Computed values

According to r²SCAN+rVV10, α-CaF2 (110) grown on rosiaite-type PbSb2O6 (11-20) has a work of interfacial separation of 0.773 J m-2, a shortest distance across the interface of 2.04 Å and an interfacial dipole of -1.58 eV. At the r²SCAN+rVV10 level, trigonal BaMg2As2 (10-11) grown on orthorhombic RbO (011), coincidence cell 2 shows a work of interfacial separation of 0.308 J m-2, a shortest distance across the interface of 2.00 Å and an interfacial dipole of 1.71 eV. According to r²SCAN+rVV10, P4/nmm InBi(001) on P4/mmm Sr2Nb5O9(001) has a work of interfacial separation of 0.744 J m-2, a shortest distance across the interface of 3.13 Å and a ΔΦ (InBi relative to Sr2Nb5O9) of 2.44 eV. At the r²SCAN+rVV10 level, orthorhombic GeSe (100) grown on orthorhombic Si2N2O (110) shows a work of interfacial separation of 1.02 J m-2, a shortest distance across the interface of 1.91 Å and an interfacial dipole of -0.686 eV. At the r²SCAN+rVV10 level, orthorhombic Fe3Al2Si4 (001) grown on tetragonal CuGaTe2 (103) (remark: this method failed a lab check: work of separation) shows a work of interfacial separation of 2.13 J m-2. At the r²SCAN+rVV10 level, cubic NiAl (110) grown on wurtzite-stannite Cu2HgSiS4 (010) (remark: this method failed a lab check: work of separation) shows a work of interfacial separation of 1.09 J m-2. At the r²SCAN+rVV10 level, cubic NiAl (110) grown on monoclinic ZrSe3 (001) (remark: this method failed a lab check: work of separation) shows a work of interfacial separation of 0.702 J m-2. According to r²SCAN+rVV10, face-centered cubic Pb (110) grown on bixbyite Tm2O3 (110) (remark: this method failed a lab check: work of separation) has a work of interfacial separation of 0.866 J m-2. At the r²SCAN+rVV10 level, hexagonal GaN (11-20) grown on kesterite-type Cu2ZnSnS4 (100), coincidence cell 2 shows a work of interfacial separation of 1.04 J m-2, a shortest distance across the interface of 1.78 Å and an interfacial dipole of -0.785 eV. At the r²SCAN+rVV10 level, orthorhombic Ni2Si (101) grown on cubic AlP (110) (remark: this method failed a lab check: work of separation) shows a work of interfacial separation of 2.18 J m-2. According to r²SCAN+rVV10, orthorhombic ZnCl2 (010) grown on tetragonal InGaSb2 (001) [zincblende (100)] has a work of interfacial separation of 0.801 J m-2, a shortest distance across the interface of 2.50 Å and an interfacial dipole of 1.38 eV. According to r²SCAN+rVV10, Fm-3m AgBr(100) on Pm-3m BaSnO3(100), fit 2 has a work of interfacial separation of 0.909 J m-2, a shortest distance across the interface of 2.63 Å and an interfacial dipole of 1.19 eV.